K$_2$BrI in P4/mmm was studied in DFT (PBE), where its electron effective mass m* equals 0.33 m₀.

H$_4$ScNF$_4$ in I4/mcm (at a pressure of 2 GPa) was studied in PBE+D3(BJ) (remark: doubtful), where its electron effective mass m* equals 0.99 m₀.

Within DFT (PBE), HgInGaTe$_4$ in I$\bar{4}$ (+2.25% (001) biaxial strain) is found to have an electron effective mass m* of 0.08 m₀.

SiGe3N4O2 in P1 (-1.6% uniaxial strain along [010]) was studied in DFT (PBE), where its electron effective mass m* equals 0.37 m₀.

K2Zn3P2Br2 in Ima2 was studied in RPBE, where its electron effective mass m* equals 0.29 m₀.

Within r2SCAN meta-GGA, double perovskite Rb$_2$AgSbCl$_6$ (+1.2% (111) biaxial strain) is found to have an electron effective mass m* of 0.36 m₀.

Within DFT (PBEsol), SrPbTi$_2$O$_6$ in P4/mmm (-3% (001) biaxial strain) (remark: doubtful) is found to have an electron effective mass m* of 0.61 m₀.

Ge$_3$SnZr$_2$O$_9$ in Cmmm (at a pressure of 12 GPa) was studied in DFT (PBEsol), where its electron effective mass m* equals 0.36 m₀.

In$_2$GaAlN$_4$ in P3m1 (-0.5% (0001) biaxial strain) was studied in DFT-LDA, where its electron effective mass m* equals 0.10 m₀.

PbGeO$_2$ in P4mm was studied in DFT-LDA, where its electron effective mass m* equals 0.29 m₀.

Within DFT (PBEsol), BaCaSn$_2$O$_6$ in P4/mmm is found to have an electron effective mass m* of 0.19 m₀.

Within DFT-LDA, Zr3TiO8 in Amm2 (at 4 GPa) (remark: doubtful) is found to have an electron effective mass m* of 1.21 m₀.

In$_3$Al$_2$As$_5$ in Imm2 was studied in r2SCAN meta-GGA, where its electron effective mass m* equals 0.07 m₀.

Within DFT-LDA, ZnSiN$_2$ in R$\bar{3}$m (+1.8% [0001]/[11$\bar{2}$0] shear strain) is found to have an electron effective mass m* of 0.40 m₀.

Mg$_4$CdNiO$_6$ in P2/m was studied in DFT-LDA, where its electron effective mass m* equals 2.10 m₀.

GaAl$_3$As$_4$ in Cm (+4.5% [001]/[010] shear strain) was studied in DFT-LDA, where its electron effective mass m* equals 0.13 m₀.